Computed values

PBEsol predicts that the (010) surface of Hf2N2O [P21/m] (6.8 Å film) has a surface energy per unit area of 1.70 J m⁻².

r2SCAN predicts that fluorite-type radium fluoride has an arithmetic mean of the Voigt and Reuss shear moduli of 22.15 GPa, an E_VRH of 58.65 GPa, a C11 of 82.43 GPa, a C12 of 41.92 GPa, a C44 of 23.52 GPa and an isotropic Poisson ratio (VRH) of 0.324.

r2SCAN gives LaCu2P2 [P-3m1, no. 164] a heat of formation of -0.80 eV atom⁻¹.

r2SCAN gives a neutral In vacancy in CuIn4AlO8 [F-43m] (28-atom cell) a mean density of states in a window of roughly ±0.4 eV centred on E_F of 0.145 states/eV per atom, a spin polarization near E_F of -91.54 %, a net spin magnetic moment per cell of 3 Bohr magnetons and a highest spin moment of any atom of 0.856 Bohr magnetons.

PBEsol gives ZrTi6Ge4 [R-3m, no. 166] an atomic volume of 16.1 Å^3/atom.

PBEsol+D3(BJ) predicts that a thin (11-20)-oriented layer of In4P3As (approx. thickness: 10 Å, orientation: {110} (parent cubic basis), substitution: N for outermost As) has an IP of 5.05 eV.

PBEsol gives Mn substituting for Mg (next to 10 Al and 2 Mg) in Mg3Al13 [Amm2] (1 in 6) a mean density of states in a window of roughly ±0.4 eV centred on E_F of 0.412 states/eV per atom, a spin polarization near E_F of -7.51 %, a net spin magnetic moment per cell of 2.442 Bohr magnetons and a highest spin moment of any atom of 2.670 Bohr magnetons.

HSEsol gives Ba2Sr6Ca [C2/m, no. 12] a mean density of states in a window of roughly ±0.2 eV centred on E_F of 1.092 states/eV per atom.

r2SCAN gives ferrous pyrophosphate (Fe2P2O7) [C2/m, no. 12] a length of lattice vector a of 6.513 angstrom, a length of lattice vector b of 8.024 angstrom and a lattice parameter c of 4.688 angstrom.

r2SCAN gives the (100) surface of MnPt2Cu6 [C2/m, no. 12] (10.5-Å-thick slab) (remark: not the ground state) a surface energy per unit area of 1.87 J m⁻².

r2SCAN gives Au2Pd3Sn2 [C2/m, no. 12] an atomic volume of 17.5 Å^3/atom.

EV93 predicts that a vanadium-on-Hf substitution in Hf2MoO6 [C2/m, no. 12] (doped with 25% vanadium) (remark: doubtful: the moment doesn't fit the electron count, so bands are partly filled on this k-mesh) has a calculated width of the largest electronic gap close to E_F of 1.260 eV and a calculated E_LUMO − E_HOMO of 0.000 eV.

AM05 gives NaLi2Lu3Rh3Sb3 [Imm2] (remark: doubtful) a harmonic mean of the directional hole effective masses of 0.239 m_e.

r2SCAN predicts that a neutral Mg interstitial in MgNi2AsO6 [R3] (40-atom cell) has a max. displacement of host atoms of 0.296 angstrom.

rev-vdW-DF2 gives the (100) surface of YPdAs [Pnma, no. 62] (10.4-Å-thick slab) (remark: doubtful: it includes the strain energy of another functional's geometry) a surface energy per unit area of 1.60 J m⁻².

HSE06 gives La2Fe2CSi2 [C2/m, no. 12] a calculated VBM–CBM gap of 0.00 eV.